Computed values

[r2SCAN+rVV10] freestanding (110)-oriented nonpolar Pbcn ZrO2 thin film with a thickness of 4 cation layers, 5.0 x 5.6 x 5.2 Å reference cell for hkl, uncovered surfaces (remark: not checked against measurements; the Pbcn crystal isn't quite a minimum; it may have no barrier to the lower form; only metastable): mean Bader charge of the cations in cation layer 1, counted inward from the surface and averaged over the two faces = 2.63 e, mean Bader charge of the cations in cation layer 2, counted inward from the surface and averaged over the two faces = 2.68 e
[r2SCAN+rVV10] free-standing HfO2 slab (parent phase: polar orthorhombic Pca21, orientation: (011), cation layers: 8), polar axis along c, each face with 1 × (2 N substituted for 3 O) per 37 Å² surface cell (remark: not checked against measurements): average cation Bader charge in cation layer 1 (counted from the positive polar surface) = 2.44 e, average cation Bader charge in cation layer 2 (counted from the positive polar surface) = 2.58 e, average cation Bader charge in cation layer 3 (counted from the positive polar surface) = 2.63 e, average cation Bader charge in cation layer 4 (counted from the positive polar surface) = 2.66 e, average cation Bader charge in cation layer 5 (counted from the positive polar surface) = 2.66 e, average cation Bader charge in cation layer 6 (counted from the positive polar surface) = 2.60 e
[r2SCAN+rVV10] a free-standing (101) film of 6 cation layers cut from polar orthorhombic (Pca21) Hf0.5Zr0.5O2, polar axis c, Hf and Zr in alternate planes, bare (remark: not checked against measurements): average cation Bader charge in cation layer 1 (counted from the positive polar surface) = 2.58 e, average cation Bader charge in cation layer 2 (counted from the positive polar surface) = 2.64 e, average cation Bader charge in cation layer 3 (counted from the positive polar surface) = 2.68 e, average cation Bader charge in cation layer 4 (counted from the positive polar surface) = 2.67 e, average cation Bader charge in cation layer 5 (counted from the positive polar surface) = 2.65 e, average cation Bader charge in cation layer 6 (counted from the positive polar surface) = 2.59 e